{"compound": "GeAs₂Te₄", "space_group": "R3̄m, no. 166", "method": "r²SCAN+rVV10", "shear modulus [GPa]": 28, "elastic modulus [GPa]": 69}
{"compound": "Ni5Ge3", "space_group": "C2/c", "system": "(011) surface, no spin", "method": "DFT (r2SCAN)", "E_surf [J/m²]": 1.64}